Computed values

With r2SCAN, we obtain for Sr3AlTi2O9 (space group P-3m1) an interband ε_2 at 0.5 eV of 4.0, an interband ε_2 at 0.75 eV of 0.90, an interband ε_2 at 1 eV of 0.27, an interband ε_2 at 1.25 eV of 0.08, an interband ε_2 at 1.5 eV of 0.02 and an interband ε_2 at 2 eV of 0.02.

With r2SCAN, we obtain for CaPt₂Zn₃ (space group Cmcm, orthorhombic) a ρλ product along the least favorable axis of 38.0 ×10⁻¹⁶ Ω m².

With r2SCAN, we obtain for Zr₅InSb₂ (space group I4/mcm, tetragonal) a ρλ product along the least favorable axis of 49.1 ×10⁻¹⁶ Ω m².

With r²SCAN+rVV10, we obtain for Li₂SnBr₆ (space group R3̄, rhombohedral) a mean Bader effective charge Q_B of Li of 0.91 e, a mean Bader effective charge Q_B of Sn of 1.79 e and a mean Bader effective charge Q_B of Br of -0.60 e.

With r²SCAN+U shifted to the HSE06 gap, we obtain for GaAlV2O6 (space group R3) an index of refraction at 589 nm for light polarized perpendicular to the c-axis of 2.12 and a c-axis refractive index at 589 nm of 2.08.

With r2SCAN, we obtain for Heusler DyCu₂In a number of 5d electrons per dysprosium atom in filled states of 2.6, a centre of gravity of the occupied Dy 5d states with respect to the Fermi energy of -2.36 eV, a number of 3d electrons per copper atom in filled states of 9.7, a centre of gravity of the occupied Cu 3d states with respect to the Fermi energy of -3.04 eV, a number of 5s electrons per indium atom in filled states of 1.2 and a centre of gravity of the occupied In 5s states with respect to the Fermi energy of -6.13 eV.

Calculations on sodium tungstate (space group Fd3̄m, cubic) with r2SCAN yield a bulk modulus divided by modulus of rigidity of 1.78, a longitudinal elastic wave velocity (v_l) of 4.50 km s⁻¹, a sound velocity v_T (shear mode) of 2.55 km s⁻¹, an average acoustic velocity of 2.84 km s⁻¹, a Debye temperature of 356 K and a minimum lattice thermal conductivity of 0.95 W/(m·K).

Calculations on Ag₂TiF₇ (space group C2/c, monoclinic) with r2SCAN yield an a-axis hole mass m_h,a of 2.6 m₀ and an effective hole mass parallel to b of 4.9 m₀.